According to GAM, the (001) surface plane of monoclinic Ca1 F4 Mg1 in C2/c, no. 15 (film 7.8 angstroms in thickness) has an E_vac − E_VBM of 7.46 eV.